First-principles data

Formula; Space group; Case; Functional; Remark; Result
Fe3Co4Ga(100); P4/mmm, no. 123; -; r2SCAN meta-GGA; -; "adsorption energy of H2O by r2SCAN -0.50 eV; adsorption energy of NH3 by r2SCAN -0.88 eV; adsorption energy of H2O less that of NH3 by r2SCAN 0.378 eV"
Cu7MnCr8O32; P-1, no. 2; -; r²SCAN+U; -; volume 11.8 Å³ per atom
CsLu2Cu3Se5; Cmcm, no. 63; -; DD-r²SCANH with spin-orbit coupling; -; calculated band gap 2.24 eV
Na2Cu4In3(112); C2/m, no. 12; -; r2SCAN meta-GGA; -; surface energy 0.24 J/m²
Bi4B6O15; C2/c, no. 15; -; r2SCAN meta-GGA; -; volume 10.3 Å³ per atom
Ca3Pt2P3(010); Cmcm, no. 63; -; RPBE; -; "adsorption energy of H by RPBE -0.08 eV; adsorption energy of S by RPBE -1.219 eV; adsorption energy of H less that of S by RPBE 1.14 eV"
ordered Cd0.2Zn0.8Te(10-11); P3m1, no. 156; -; r2SCAN meta-GGA; may be polar; surface energy 0.34 J/m²
GdPd2Ga; Pnma; (110) surface; r2SCAN meta-GGA; -; surface energy 1.29 J/m²
MgZr(PO4)2·4H2O; P-1, no. 2; -; r²SCAN+rVV10; -; bulk modulus 40 GPa
YHfN2; R-3m, no. 166; O interstitial (O_i); r2SCAN meta-GGA; -; "binding energy of one added O atom 1.81 eV; volume that one added O atom takes up 12.4 Å³; change of the cell's net moment with one O atom added 0.00 μB"
Sb8Te9(01-15); R-3m, no. 166; -; r²SCAN+D4; perhaps lowered by a distortion; surface energy 0.38 J/m²
Ag2HgGeSe2S2; P1, no. 1; -; r²SCAN+rVV10; -; calculated band gap 0.85 eV